According to DFT (PBE), a neutral interstitial H atom (H_{i}) in Cr2LiNaO4 (P-1, no. 2) (32-atom cell) has a largest displacement of a host atom of 0.456 Å.
At the DFT-LDA level, a neutral O self-interstitial (O_{i}) in La2Si3O9 (P63/m, no. 176) (28-atom cell) shows a largest displacement of a host atom of 1.102 Å.
At the r²SCAN+rVV10 level, a neutral Ni-on-S antisite (NiS) (site 2 of 2) in NiPS3 (C2/m, no. 12) (30-atom cell) shows a largest displacement of a host atom of 0.508 Å.
At the DFT (PBEsol) level, a neutral interstitial H atom (H_{i}) in ordered Ge0.5Si0.5O2 (P-421m, no. 113) (24-atom cell) shows a largest displacement of a host atom of 0.246 Å.
According to DFT-LDA, a neutral N interstitial in B2 IrAl (Pm-3m) (32-atom cell) has a largest displacement of a host atom of 0.354 Å.
At the r2SCAN meta-GGA level, a neutral O interstitial in TiTaWN3 (P3m1) (24-atom cell) shows a largest displacement of a host atom of 0.630 Å.
According to DFT (PBE), a neutral C self-interstitial (C_{i}) in TiSiC2 (P3m1, no. 156) (36-atom cell) has a largest displacement of a host atom of 0.498 Å.
According to r2SCAN meta-GGA, a neutral F interstitial in Ga3AsSb2 (I-4m2) (30-atom cell) has a largest displacement of a host atom of 0.272 Å.
According to DFT (PBE), a neutral interstitial H atom (H_{i}) in InLiCs2Br6 (Fm-3m, no. 225) (30-atom cell) has a largest displacement of a host atom of 0.578 Å.
At the DFT (PBEsol) level, a neutral interstitial H atom (H_{i}) in ordered Hf0.25Zr0.75N (Pm-3m, no. 221) (32-atom cell) shows a largest displacement of a host atom of 0.132 Å.
At the DFT (PBEsol) level, a neutral Br self-interstitial (Br_{i}) in CaSrPBr (P4/mmm, no. 123) (32-atom cell) shows a largest displacement of a host atom of 2.865 Å.
According to DFT (PBE), a neutral Ni self-interstitial (Ni_{i}) in NiCo3Si8 (I4/mmm, no. 139) (24-atom cell) has a largest displacement of a host atom of 0.130 Å.
At the DFT (PBEsol) level, a neutral interstitial Cu atom (Cu_{i}) in AlGaInSb3 (Cm, no. 8) (36-atom cell) shows a largest displacement of a host atom of 0.181 Å.
According to PBE+D3(BJ), a neutral Se self-interstitial (Se_{i}) in Pt2S2SeTe (Pm, no. 6) (24-atom cell) has a largest displacement of a host atom of 0.623 Å.
At the r2SCAN meta-GGA level, a neutral C self-interstitial (C_{i}) in Si5C3 (P-43m, no. 215) (32-atom cell) shows a largest displacement of a host atom of 0.687 Å.
According to DFT (PBEsol), a neutral interstitial C atom (C_{i}) in TaZrN2 (P-6m2, no. 187) (36-atom cell) has a largest displacement of a host atom of 0.731 Å.